Calculations on CrRh$_2$ (space group #63) with PBEsol yield a V/N of 13 Å³/atom.
With MACE-MPA-0 (machine-learned potential), we obtain for the (010) surface of LaYNiCu (space group Amm2) (7.5 Å film) a γ$_{surf}$ of 1.0 J/m2.
With r2SCAN, we obtain for Ga substituting for In in AgInSn (space group F-43m) (1 in 8) (remark: doubtful) a near-Fermi-level density of states (DOS, window half-width ≈ 0.4 eV) of 0.322 states/eV per atom.
With r2SCAN, we obtain for the (10-10) surface of ZrRhGa (space group P-62m) (12.5 Å film) a γ$_{surf}$ of 2.1 J/m2.
With SevenNet-0 (machine-learned potential), we obtain for the (100) facet of tetragonal antiperovskite Cr$_3$NAs (7.9 Å film) a γ$_{surf}$ of 1.6 J/m2.
Calculations on the (100) facet of Fe$_5$Co$_4$Ge (space group #12) (11.5 Å film) with PBEsol yield a magnetization M of 1.8 Bohr magnetons per atom.
Calculations on a freestanding sheet of SnPt$_2$Se$_6$ (space group #162) (2 layers) with r2SCAN yield a hole effective mass (harmonic mean over directions) of 0.997 mₑ.
Calculations on gallium substituting for aluminum (Ga$_{\mathrm{Al}}$) in LaPtNiAl (space group #160) (1 in 8) with r2SCAN yield a substitution energy of 0.2 eV.
With SevenNet-l3i5 (machine-learned potential), we obtain for V substituting for Ta in TiTaCo2Al4 (space group P4mm) (1 in 4) a substitution energy of 0.5 eV.
With MACE-MPA-0 (machine-learned potential), we obtain for PbBiPO$_5$ (space group #2) a V/N of 16 Å³/atom.
With r2SCAN, we obtain for ordered CuAlSTe$_{0.75}$Se$_{0.25}$ (space group #6) a conduction-band effective mass of 0.24 mₑ.
With r2SCAN, we obtain for a neutral vacant cesium site (Va$_{\mathrm{Cs}}$) in Cs$_2$NaMnH$_6$ (space group #164) (30-atom cell) a total spin moment per cell of 7 μ_B and a maximum site-projected spin moment of 2.024 μ_B.